Simulation summary

Within DFT-r2SCAN, the (10-10) surface of Ba2TiMnSe6 [P-3m1] (12.0 Å film) (remark: not the ground state) is found to have a magnetic moment of 0.29 μB per atom.